First-principles data

The (11$\bar{2}$0) face of rhombohedral CdPbTe$_{2}$ in R$\bar{3}$m (6.7-Å-thick slab) was studied in DFT (LDA), where its workfunction equals 4.78 eV.